First-principles data

Al at the coincidence interface of Ru(0001) with Si-terminated 3C-SiC(111), most stable site, one solute atom per 0.76 nm², matched at 4:3 surface cells, rotated by 30°, SiC strained by 1.4% and 1.4% by DFT-r2SCAN (remark: an idealized interface, with no sites tried inside the SiC) -> closest Al-Ru separation at the solute atom 2.61 Å, closest Al-C separation at the solute atom 2.79 Å, closest Al-Si separation at the solute atom 2.90 Å, Bader charge of the Al solute 1.99 e, Voronoi volume of the Al solute 14.5 Å3